Calculated properties

compound; space group; method; hole effective mass m_h* in the (001) plane [m_e]; c-axis hole effective mass [m_e]
K4AgBr6; P4/mnc; r²SCAN+rVV10; 12; 0.19